Task: estimate the r²SCAN on r²SCAN+rVV10 geometries result for a surface Hf atom (bonded to 6 O, and to Cl of the adsorbate; 1.5 Å below the adsorbate-free surface's top heavy atom; one of 2 alike) beside reacted WCl6 (split into Cl5W (on Hf and O) and Cl (on Hf)) on hydroxyl-covered monoclinic HfO$_{2}$($\bar{1}$11) with OH densities of 2.3 nm⁻² (terminal) and 2.3 nm⁻² (bridging) (surface coverage 0.76 nm⁻²) (remark: other products may be lower).
Answer: Hf Bader charge (ground state) 2.65 e, Bader atomic charge q(Hf) in the core-hole final state, hole charge counted 2.77 e and range of initial-state Hf 4f7/2 core-level shifts among like atoms (max − min) 0.19 eV